(0001)-oriented IrAl$_3$ surface in P6$_3$/mmc, no. 194, 3.9-Å-thick slab; r2SCAN; computed energy band gap: 0.00 eV
LaYBi$_2$ in R$\bar{3}$m, no. 166; N12; average DOS within approximately ±0.4 eV of the Fermi level: 0.259 states/eV per atom
Pb6SSe4Te in P1, neutral S-on-Pb antisite (next to 6 Se), 36-atom cell, from the pure elements; HSE06 (remark: doubtful: it includes the strain energy of another functional's geometry); E$_{form}$: 3.15 eV
(100)-oriented Rb$_2$UO$_4$ surface in I4/mmm, no. 139, 10.8-Å-thick slab; PBEsol; surface energy σ: 0.58 J m-2
HfV$_2$H$_4$ in I4$_1$/a, no. 88, nickel incorporated on the vanadium sublattice, 25% Ni doping; optB88-vdW; average DOS within approximately ±0.4 eV of the Fermi level: 0.469 states/eV per atom
GaAl$_2$BN$_4$ in I$\bar{4}$, no. 82, zinc incorporated on the gallium sublattice, 1 out of 5; N12; net spin magnetic moment per cell: 0.986 Bohr magnetons; max. atomic spin moment m$_s$: 0.119 Bohr magnetons
Cr$_2$Rh$_2$C, (10-11) film, thickness ≈ 9 Å, indices referred to the ordered cell; OFR2 (remark: doubtful); average DOS within approximately ±0.2 eV of the Fermi level: 0.948 states/eV per atom; electron spin polarization in an energy window around E$_F$: 8.22 %; max. atomic spin moment m$_s$: 1.932 Bohr magnetons
(001)-oriented RbInPo surface in Cmcm, no. 63, 13.8-Å-thick slab; r2SCAN; average nearest-neighbor distance: 3.291 Å; distance between the top and bottom atomic planes of the slab: 11.48 Å; shortest interatomic contact: 3.039 Å